PET-OMat-S (machine-learned potential) gives Cr2N2NbW (No. 99) an energy measured from that of the P4/nmm ordering with an unlike-pair fraction of 50% of 0.873 meV/atom.

CHGNet 0.3.0 (machine-learned potential) predicts that NbO6Ta2 (No. 164) (+2.4% equibiaxial strain in (0001)) has a total energy per atom referenced to zero strain of 8.172 meV/atom and an average in-plane stress (tensile positive) of 5.949 GPa.

PET-OMAD-S (machine-learned potential) gives CuIr (P-6m2) a shear modulus (VRH average) of 96.60 GPa, an isotropic Young's modulus in the Voigt–Reuss–Hill (VRH) scheme of 256.8 GPa, a C11 of 439.6 GPa, a C12 of 207.7 GPa, a C13 of 147.7 GPa and a C33 of 382.7 GPa.

DFT (PBE) predicts that Mo2TaW (No. 225) has an atomic volume of 16.4 A^3/atom.

MACE-MPA-0+D3(BJ) (machine-learned potential) predicts that anatase-type tin dioxide has a formation energy from the elements of -1.83 eV per atom. As measured, SnO2 (rutile, P42/mnm) has a formation enthalpy of -138.8 kcal/mol.

DFT (PBE) gives Ga3SbN4 (P-43m) (on the lattice of Ga3AlN4) a mean density of states in a window of roughly ±0.2 eV centred on EF of 0.340 states/eV per atom.

DFT (PBE) predicts that Ba2IrMgO6 (No. 225) (remark: not the ground state) has an atomic volume of 13.7 A^3/atom.

PET-MAD-S 1.6 (machine-learned potential) predicts that Al2BN4Sc (No. 156) has an atomic volume of 10.4 A^3/atom.

HSE06@PBE gives a sheet of SnSiS2Se2 (-1.2% biaxial strain in its plane) (remark: doubtful) an ionization energy of 5.96 eV.

DFT (PBE) predicts that Pb3SSe2 (No. 164) (remark: without LO-TO splitting) has a maximum zone-center phonon frequency (no LO-TO splitting) of 192 cm^-1.

DFT (PBE) predicts that Ba2CaTi3O9 (Amm2) (+1.5% biaxial strain in the (001) plane) has an atomic volume of 13.2 A^3/atom.

revTPSS predicts that cubic perovskite PbSnO3 (Pm-3m) (remark: doubtful) has a hole eff. mass (directional harmonic avg.) of 1.421 m_e.

PET-OMat-S (machine-learned potential) gives AlCdInO4 (No. 74) (+2.4% equibiaxial strain in (001)) an atomic volume of 12.8 A^3/atom.

PBE+U predicts that B2CrO6Pt (No. 148) has a cell length a of 4.719 Å and a unit-cell parameter c of 14.96 Å.

PW91 gives BiHf2LiO6 (No. 12) a hole eff. mass (directional harmonic avg.) of 2.117 m_e.

HSE06@PBE predicts that MgCd3Zn2S6 (P3m1) (-2% biaxial strain in the (0001) plane) has a calculated lowest direct bandgap of 2.379 eV.

r2SCAN+D3(BJ) gives GeSe6Sn2 (No. 162) (-1.2% equibiaxial strain in (0001)) a cell length a of 6.420 Å, a unit-cell parameter c of 6.274 Å, a mass density of 5.813 g/cm^3, a mean nearest-neighbour distance of 2.595 Å, a shortest Sn–neighbor distance in the first coordination shell of 2.688 Å and a longest Sn bond length in the first coordination shell of 2.688 Å.

MACE-MPA-0 (machine-learned potential) predicts that Li4CoZnIn2 (R3m) has a bulk modulus B0 of 46 GPa.

GFN1-xTB (tight binding) gives C3Ge2 (No. 160) a mean density of states in a window of roughly ±0.2 eV centred on EF of 0.182 states/eV per atom.

LAK predicts that Al2PSb (No. 160) has a minimum optical phonon frequency ω_min at the Γ point (imaginary modes negative) of 89.35 cm^-1.

revPBE+SOC predicts that a 2D sheet of Sb2Se2Te (both in-plane lattice constants changed by +0.75%) (remark: doubtful: it includes the strain energy of another functional's geometry) has a total energy per atom referenced to zero strain of -4.772 meV/atom.

SevenNet-l3i5 (machine-learned potential) gives RbLaTi2O6 (P4/mmm) a formation energy from the elements of -3.01 eV per atom.

DFT (PBE) predicts that Ge4PdPt2Ru (No. 6) has an atomic volume of 16.6 A^3/atom.

DFT (PBE) predicts that titanium monosilicide (No. 65) has a minimum optical phonon frequency ω_min at the Γ point (imaginary modes negative) of 123.3 cm^-1.

PBE+U predicts that MgCoCr4O8 (F-43m) has a net spin moment of 0.64 μ_B/atom.

PET-MAD-S 1.6+D3(BJ) (machine-learned potential) gives aluminum thiophosphate (No. 112) (+2% equibiaxial strain in (001)) a minimum optical phonon frequency ω_min at the Γ point (imaginary modes negative) of 67.11 cm^-1.

DFT (PBEsol) predicts that GeIn2O2 (No. 15) has a ⟨d⟩ from the In site to its 2 NNs of 2.458 Å.

DFT (PBE) gives AlN4Sc2Y (No. 12) (-2% equibiaxial strain in (100)) a longest Y bond length in the first coordination shell of 2.322 Å and an out-of-plane strain normal to (100) of 0.934 %.

DFT (PBEsol) gives Al2GeO7Si (No. 8) a formation energy from the elements of -2.64 eV per atom.

DFT-LDA predicts that Ge2SbTe5V (No. 156) (uniaxial strain ∥ [11-20]: +0.5%) has a mean density of states in a window of roughly ±0.2 eV centred on EF of 0.448 states/eV per atom, a spin polarization ratio near the Fermi energy of 91.12 % and a maximum local spin moment of 2.612 μB.

PBE+U predicts that Eu3FeGa3Ho5 (No. 186) has a cell length a of 10.08 Å and a unit-cell parameter c of 7.338 Å.

GW (G0W0@PBE) gives iron diboride (No. 62) (-2% equibiaxial strain in (010)) a calculated lowest direct bandgap of 0.707 eV.